Simulation summary

LDA predicts that a neutral S-on-Se antisite in TiMo3S6Se2 (space group Pmm2) (24-atom cell, from the pure elements) (remark: doubtful: it includes the strain energy of another functional's geometry) has a formation energy of -0.5 eV.